- H-terminated Si(001)-(2×1) with one monolayer of Ge on top, bare only at the reaction site, reaction SiHCl* → Si* + HCl(g) (elimination from an adsorbed fragment; the group's Cl leaves with one of its own H atoms) bridging the two atoms of one dimer (Ge and Ge), A = 2.36 nm² per surface cell: RPBE//r2SCAN+rVV10 (remark: not checked against measurements) reaction energy ΔE_r to the isolated products 1.84 eV, reaction energy with products still adsorbed 1.90 eV, desorption energy E_des (gaseous product) -0.06 eV
- the reaction Al(acac)(CH3)2* → Al(CH3)2* + acac* on Mo(111), acac: acetylacetonate: optB88-vdW//rev-vdW-DF2 (remark: this method puts whole depositions too far uphill) reaction energy E_rxn, non-interacting separate adsorbates -0.29 eV
- amorphous SiO2 surface with an OH density of 4.1 nm⁻², reaction O-H* + Hf(NMe2)4 → O-Hf(NMe2)3* + HNMe2 (Hf(NMe2)4 = tetrakis(dimethylamido)hafnium) at a full inhibitor layer of butanoic acid (bound by nPrCOOH + OH* → C4H7O2* + H2O; 3.4 per nm²), A = 1.45 nm² per cell: rev-vdW-DF2//r2SCAN+rVV10 (remark: not checked against measurements; one patch of a glass that a learned potential made; the slab has a lower form) ΔE_rxn (separated reactants → adsorbed products) -0.22 eV, overall reaction energy, separated reactants to separated products -0.18 eV
- the reaction CH3CH(CH3)CH3* → CH3C(CH3)CH3* + H* on Ru(10-15): r2SCAN+rVV10//rev-vdW-DF2 (remark: not checked against measurements) reaction energy E_rxn, non-interacting separate adsorbates -0.32 eV